First-principles data

Ga₃Pd₂Mg₂ [C2/m]
functional: DFT-HSE06
remark: doubtful: it includes the strain energy of another functional's geometry
formation energy: -0.64 eV per atom

In₃AlZn₄N₄O₄ [P1]
functional: MACE-MPA-0 (machine-learned potential)
formation energy: -0.94 eV per atom

Ge₂SbSe₃ [P2₁/m]
functional: DFT-r2SCAN
remark: doubtful: it includes the strain energy of another functional's geometry
formation energy: -0.14 eV per atom

Hg₂Cd₃SeTe₄ [Imm2]
functional: MACE-MPA-0 (machine-learned potential)
formation energy: -0.38 eV per atom

Sn₃Pt₂ [R3̄c]
functional: MACE-MPA-0 (machine-learned potential)
formation energy: -0.46 eV per atom

SnZnTl₂Se₄ [I4̄2m]
functional: PET-OMat-S (machine-learned potential)
formation energy: -0.48 eV per atom

Al₃In₂P₃As₂ [Imm2]
functional: DFT-PBEsol
formation energy: -0.38 eV per atom

Sn₆Ru₄Sc [I4̄2m]
functional: SevenNet-l3i5 (machine-learned potential)
formation energy: -0.29 eV per atom

AlCu₅Co₂ [Pmm2]
functional: BEEF-vdW
remark: doubtful: it includes the strain energy of another functional's geometry
formation energy: 0.02 eV per atom

Mn₂RbCsBr₆ [P6̄m2]
functional: SOGGA
remark: not the ground state
formation energy: -1.29 eV per atom

SrLaIn [P63/mmc]
functional: PET-MAD-S 1.6 (machine-learned potential)
formation energy: -0.48 eV per atom

CuAg3Al4O8 [R-3m]
functional: MACE-MPA-0 (machine-learned potential)
formation energy: -2.11 eV per atom